Calculated properties

formula; symmetry; case; functional; elastic tensor component C44 [GPa]; polycrystalline Poisson's ratio ν (Hill average); speed of sound (longitudinal, polycrystalline) [km/s]; transverse wave speed c_T in a polycrystalline solid [km/s]; elastic Debye temperature θ_D [K]
trigonal Ga3P2As; P3m1, No. 156; with the lattice vectors of In3P2As; MACE-MPA-0 (machine-learned potential); 25.61; -0.021; 3.934; 2.809; 299.5
Pb3Si; R3m; -; PET-MAD-S 1.6 (machine-learned potential); 13.31; 0.342; 2.733; 1.339; 135.9
trigonal InGa2P3; P3m1, No. 156; with the lattice vectors of InGa2As3; PET-MAD-S 1.6 (machine-learned potential); 34.90; 0.168; 4.955; 3.129; 352.0
tetragonal WTeO6; P4mm, No. 99; -; PBEsol; 72.23; 0.251; 7.635; 4.401; 610.4